Calculations on a defect pair of nitrogen substituting for oxygen and a lithium interstitial defect in monoclinic gallium oxide (charge +1, spin 1/2, on the O site with 3 Ga at a mean 1.87 Å, about C1 symmetry, nucleus: Ga with 3 O at 1.83 to 1.86 Å and 1 N at 1.89 Å, 1.89 Å from the atom with the most spin) with HSE06 yield a nuclear quadrupole coupling constant (NQCC) of gallium-69 of 18.2 MHz, an asymmetry of the EFG tensor of 0.20, a ∫(ρ↑ − ρ↓) dV over the atom's Voronoi cell of -0.001 electrons, a PAW-sphere s spin population of the atom of -0.007 electrons, a PAW-sphere p spin population of the atom of -0.010 electrons and a d contribution to the site's PAW-sphere spin magnetisation of 0.009 electrons. Calculations on a defect pair of magnesium substituting for gallium and zinc substituting for gallium in wurtzite gallium nitride in #186 (charge 0, spin 1, about Cs symmetry, nucleus: Ga with 4 N at 1.93 to 1.95 Å, 3.76 Å from the atom with the most spin, mean of 2 alike) with r²SCAN on HSE06 geometries (remark: probably depends on the cell's size) yield a nuclear quadrupole coupling constant (NQCC) of gallium-69 of -5.60 MHz and a ∫(ρ↑ − ρ↓) dV over the atom's Voronoi cell of -0.002 electrons.